{"formula": "Al2Ge3La2Pb", "sg": "P3m1, no. 156", "xc": "OFR2", "remark": "doubtful: it includes the strain energy of another functional's geometry", "formation enthalpy [eV atom⁻¹]": -0.49}
{"formula": "Al2GaN3", "sg": "I-4m2, no. 119", "xc": "r²SCAN+D3(BJ)", "formation enthalpy [eV atom⁻¹]": -1.33}
{"formula": "AuBiNi", "sg": "F-43m, no. 216", "xc": "r2SCAN", "lattice parameter along the a axis [angstrom]": 6.196}
{"formula": "SrCa3Zn", "sg": "Cm", "case": "(010) surface, 6.2 Å film", "xc": "HSE12s", "WF [eV]": 2.82}
{"formula": "CoTiO3", "sg": "R-3", "case": "(0001) surface, 4.6 Å film", "xc": "r2SCAN", "net magnetization [μB/atom]": 0.60}
{"formula": "La2MgPt3Zn4", "sg": "C222, no. 21", "case": "Ag-for-Zn substitution (Ag_Zn) (site 1 of 3), 1 in 12", "xc": "HSE06", "near-Fermi-level density of states (DOS, window half-width ≈ 0.4 eV) [states/eV per atom]": 0.420}
{"formula": "CN2Ta6", "sg": "P-3m1, no. 164", "case": "neutral Ta-site vacancy (V_Ta) (site 2 of 3), 36-atom cell, from the pure elements", "xc": "HSE06", "remark": "doubtful: it includes the strain energy of another functional's geometry", "formation energy E_f [eV]": 2.95}
{"formula": "Ir4La2MgSi3", "sg": "C222, no. 21", "case": "Ru-for-Ir substitution (Ru_Ir) (site 2 of 3), 1 in 12", "xc": "PBEsol", "near-Fermi-level density of states (DOS, window half-width ≈ 0.4 eV) [states/eV per atom]": 0.530}